Computed values

SrNiGe2 in R-3m was studied in r²SCAN, where its R(450 nm) equals 36 %, its R(550 nm) equals 41 %, its R(633 nm) equals 44 % and its R(650 nm) equals 44 %. ScZr4 in I4/m was studied in r²SCAN, where its R(450 nm) equals 51 %, its R(550 nm) equals 53 %, its R(633 nm) equals 57 % and its R(650 nm) equals 58 %.